Task: estimate the HSE12s result for CaAuBi (F-43m, cubic).
Answer: electronic density of states near the Fermi level (within about 0.4 eV) 0.086 states/eV per atom

Task: estimate the LDA result for a neutral Mg-on-Sn antisite in Mg5Sn2 (C2/c) (28-atom cell).
Answer: electronic density of states near the Fermi level (within about 0.4 eV) 0.337 states/eV per atom

Task: estimate the PBEsol result for a Mg substitutional on Cu (Mg$_{\mathrm{Cu}}$) in AgCuS (Cmcm, orthorhombic) (doped with 12.5% magnesium).
Answer: unit cell dimension a 3.889 Å, unit-cell parameter b 6.865 Å, length of lattice vector c 8.164 Å, mean distance between the dopant and its 3 nearest neighbours 2.375 Å and volume change per atom 3.059 %

Q: What does r2SCAN give for a neutral Fe monovacancy (V$_{\mathrm{Fe}}$) in A-site-ordered perovskite LuFe$_4$Cu$_3$O$_{12}$ (periodic cell with 40 atoms)?
A: The electronic density of states near the Fermi level (within about 0.4 eV) is 0.234 states/eV per atom, the spin polarization P close to the Fermi level is -19.30 %, the total spin magnetic moment of the cell is 21.1 Bohr magnetons and the largest local spin magnetic moment μ$_{spin}$ is 3.735 Bohr magnetons.

Task: estimate the r²SCAN+rVV10 result for a neutral N monovacancy (V$_{\mathrm{N}}$) (site 2 of 3) in Al$_2$B$_4$N$_5$As (R3, rhombohedral) (periodic cell with 48 atoms).
Answer: total spin magnetic moment of the cell 1 Bohr magnetons and largest local spin magnetic moment μ$_{spin}$ 0.118 Bohr magnetons

Q: What does PET-OMAD-S (machine-learned potential) give for Sn6Si3Ge (R3m)?
A: The elastic modulus C$_{44}$ is 19.55 GPa, the highest Gamma-point phonon wavenumber of the calculated cell is 350.8 cm⁻¹, the enthalpy of mixing ΔH$_{mix}$ from the R3m end members Sn$_3$Ge$_2$ and Sn$_3$Si$_2$ is 4.187 meV atom⁻¹, the VRH Poisson's ratio is 0.304, the theoretical Vickers hardness (H$_v$, empirical model) is 3.494 GPa and the aggregate compressional wave velocity V$_P$ is 4.043 km s⁻¹.

Q: What does PBEsol give for an I substitutional on Te (I$_{\mathrm{Te}}$) (6-fold site) in a sheet of Bi$_3$Te$_4$ (doped with 25% iodine) (remark: doubtful)?
A: The electronic density of states near the Fermi level (within about 0.4 eV) is 0.536 states/eV per atom.

Q: What does r²SCAN+rVV10 give for a Ga substitutional on Sn (Ga$_{\mathrm{Sn}}$) in PbSnTe$_2$ (Amm2, orthorhombic) (1/6 substitution)?
A: The substitution energy is 0.63 eV.

Task: estimate the r2SCAN result for CaBiTe$_2$Br (C2/m, monoclinic).
Answer: directionally averaged hole effective mass (harmonic mean) 1.761 m_e

Q: What does SevenNet-0+D3(BJ) (machine-learned potential) give for the (100) surface of BaYNO (Pca21) (3.6 Å film)?
A: The γ$_{surf}$ is 0.79 J/m².

Task: estimate the r2SCAN result for a F substitutional on O (F$_{\mathrm{O}}$) (site 3 of 3) in MgY$_2$HfO$_6$ (P2$_1$/c, monoclinic) (1/24 substitution).
Answer: substitution energy 2.03 eV

Q: What does SevenNet-l3i5 (machine-learned potential) give for TaNb$_3$Ni$_4$Si$_4$ (Pm, monoclinic)?
A: The bulk modulus is 206 GPa.

Q: What does r2SCAN give for a Pt substitutional on Mn (Pt$_{\mathrm{Mn}}$) in B2 NiMn (Pm-3m, cubic) (1/16 substitution)?
A: The electronic density of states near the Fermi level (within about 0.4 eV) is 0.460 states/eV per atom, the spin polarization P close to the Fermi level is -30.72 %, the total spin magnetic moment of the cell is 71.5 Bohr magnetons and the largest local spin magnetic moment μ$_{spin}$ is 3.851 Bohr magnetons.

Q: What does r2SCAN give for a neutral Cr monovacancy (V$_{\mathrm{Cr}}$) (next to 8 Cr) in WCr$_3$ (Fm-3m, cubic) (periodic cell with 32 atoms) (remark: doubtful: a missing or small moment may come from starting with too little spin, or none)?
A: The electronic density of states near the Fermi level (within about 0.4 eV) is 0.687 states/eV per atom.

Task: estimate the LDA result for Fe$_4$CoPdNi$_2$ (I4mm, tetragonal).
Answer: calculated E$_{gap}$ 0.00 eV

Q: What does HSE06 give for a Cr substitutional on W (Cr$_{\mathrm{W}}$) (site 2 of 3) in TiW$_7$ (P-4m2, tetragonal) (1/28 substitution)?
A: The electronic density of states near the Fermi level (within about 0.4 eV) is 0.535 states/eV per atom.

Q: What does HSE06 give for MgGa$_2$SnN$_4$ (Pm, monoclinic)?
A: The calculated largest energy gap near the Fermi level is 2.186 eV and the calculated occupied-unoccupied gap is 2.186 eV.

Task: estimate the r2SCAN result for the (110) surface of Al$_2$O$_3$ (C2/c, monoclinic) (9.3 Å thin film).
Answer: EA 3.59 eV
In the lab, Al2O3 (amorphous) shows an electron affinity of 3 eV.

Task: estimate the WC result for the (110) surface of Mn$_2$NiAl$_3$ (P4/mmm, tetragonal) (5.9 Å thin film) (remark: doubtful).
Answer: spin polarization P close to the Fermi level -31.54 %

Q: What does SevenNet-0 (machine-learned potential) give for a neutral Zr monovacancy (V$_{\mathrm{Zr}}$) (site 2 of 2) in Zr$_3$Pd$_4$Sb$_4$ (I-42m, tetragonal) (33-atom supercell, elemental reference states)?
A: The formation enthalpy is 1.81 eV.

Task: estimate the r2SCAN result for a Cl substitutional on Se (Cl$_{\mathrm{Se}}$) in Cu$_2$PdGeSe$_4$ (I-42m, tetragonal) (1/16 substitution).
Answer: electronic density of states near the Fermi level (within about 0.4 eV) 0.475 states/eV per atom

Task: estimate the r²SCAN+SOC result for the (11-20) surface of TaCu$_2$ (P6/mmm, hexagonal) (10.5 Å thin film).
Answer: work function Φ 5.04 eV

Task: estimate the LDA result for the (11-20) surface of Mo$_2$Ru$_5$ (R-3m, rhombohedral) (4.0 Å thin film).
Answer: calculated E$_{gap}$ 0.00 eV

Task: estimate the PBEsol result for neutral Zn on the Mg site (Zn$_{\mathrm{Mg}}$) (next to 2 Zn) in SrMg$_4$Zn (Pmma, orthorhombic) (24-atom supercell, elemental reference states).
Answer: formation enthalpy 0.04 eV